Computed values

| compound | space group | system | theory | remark | calculated band gap Eg [eV] |
|---|---|---|---|---|---|
| Bi1 Cl6 Cs2 Cu1 | P4/mmm, No. 123 | - | HSEsol | - | 0.82 |
| Ba2CdO3 | Cmcm | - | DD-r2SCANH with spin-orbit coupling | - | 4.67 |
| zinc hexafluorostannate (ZnSnF6) | R-3, No. 148 | - | PBE | - | 3.75 |
| Al1 In1 Te3 | C2/m, No. 12 | - | HSE06 | - | 0.00 |
| Cr1 Cu2 Se4 Sn1 | Pm, No. 6 | - | r2SCAN | - | 0.00 |
| Au1 Lu1 Te2 | C2/m, No. 12 | - | r2SCAN+rVV10 | - | 0.86 |
| F3 O3 P1 Sr2 | P1, No. 1 | - | r2SCAN | - | 6.04 |
| Cu3 K1 Te2 | C2/m, No. 12 | - | HSE06 | - | 1.11 |
| Dy2PdHg | Fm-3m | - | PBE | 4f levels left out | 0.00 |
| Li1 Mn1 O4 V1 | I-4, No. 82 | - | r2SCAN+U | - | 2.70 |
| Ag3 F8 | P-1, No. 2 | - | r2SCAN | - | 0.81 |
| Cs1 Ni3 S4 | P6/mmm, No. 191 | - | r2SCAN+rVV10 | - | 0.00 |
| Bi1 S3 Y1 | Pnma, No. 62 | - | HSE06 | - | 2.35 |
| K1 N2 Na1 O6 | R3, No. 146 | NSP calculation | r2SCANh | - | 4.62 |
| Al1 Li3 S3 | C2, No. 5 | - | DD-RSH-CAM | - | 5.80 |
| Cu2 Ga1 I1 Se2 | P-4m2, No. 115 | - | r2SCAN+rVV10 | - | 0.23 |